indium gallium oxide (amorphous, 2 In per 1 Ga), O atom (bonded to 2 In and 2 Ga; 2.66 Å from the defect) at an O vacancy holding one H (charge +1; as H on metal; the missing O was bonded to 2 In and 1 Ga; nearest metals Ga at 1.9 Å, In at 2.3 Å, In at 2.6 Å, In at 3.2 Å and In at 3.4 Å) / r2SCAN meta-GGA (remark: such values missed their lab check; a learned potential made the glass; the sign means little, as η is near 1) / quadrupole coupling C_Q of ¹⁷O: 2.32 MHz / field-gradient asymmetry η: 0.94
beta-Ga2O3 (C2/m), Be on Ga's site next to F on O's site, charge +1, spin 1/2, on the Ga site with 4 O at a mean 1.84 Å and the O site with 3 Ga at a mean 1.91 Å, about C1 symmetry, nucleus: Ga with 6 O at 1.91 to 2.13 Å, 2.13 Å from the atom with the most spin / r²SCAN on HSE06 geometries / quadrupole coupling eQVzz/h of ⁶⁹Ga: 15.1 MHz / net spin on the atom (in its Voronoi cell): -0.006 electrons
gas-phase insertion reaction of GeH2 with SiCl(CH3)3 giving CH3GeH2SiCl(CH3)CH3 / PBE0-D3(BJ)//ωB97X-D3(BJ) / reaction enthalpy at 298 K: -162.4 kJ/mol
CH3OH* → CH3* + OH* on CO/Ir(111) (CO precoverage = 7.8 nm⁻²), slab area 1.03 × 10⁻¹⁴ cm² per cell / optB88-vdW//rev-vdW-DF2 (remark: not checked against measurements; the layer rearranges into a higher form than its reference, and a lower one may exist) / reaction energy (each species adsorbed separately): 0.36 eV
polar orthorhombic (Pca21) HfO2 with Ce on 12.5% of the cation sites, (111) film at -2% biaxial strain, one quasi-random Hf28Ce4O64 cell, uniform polarization reversal with oxygen crossing the cation planes, through Pbcm / r²SCAN+rVV10 / volume per cation site (at the transition state): 32.84 Å³ / calculated band gap (at the transition state): 2.33 eV
hexagonal gallium(III) nitride, substitutional Zn impurity at the Ga site next to the F interstitial, charge -1, spin 1/2, about Cs symmetry, nucleus: Ga with 4 N at 1.89 to 1.96 Å, 1.89 Å from the atom with the most spin / r²SCAN on HSE06 geometries (remark: the isotropic part lacks core polarization; in a test radical the isotropic part was over 25% off the all-electron value) / isotropic ⁶⁹Ga hyperfine coupling a: -104 MHz / axial ⁶⁹Ga hyperfine coupling b (A∥ = a + 2b): 2.01 MHz
aqueous cleavage of the Zn-O bond of Zn(OH)(H2O)2-OGa(OH)2(H2O) (a cluster model of an oxide of In, Ga, Zn or Sn, such as IGZO or ITO) by acid hydrolysis with H3O⁺, hydrolysis in 1 M etchant with 3 extra explicit solvent waters / r²SCAN-D4/SMD//B3LYP-D4 (remark: this method missed its lab check; includes the metal's uptake of water; the metal may hold too few waters; forms with a further bridge, which can be much lower, were left out) / Gibbs energy of the product complex relative to the separated reactants (25 °C): -46.4 kJ/mol
Al diffusion along the Σ19 (116)[1-10] symmetric tilt grain boundary in bcc Mo / RPBE (remark: the same calculation in r2SCAN missed its lab check; may depend on the cell's width; a lower path may exist) / migration barrier of the pair of substitutional Al and a vacancy on Mo sites (along [33-1]): 2.43 eV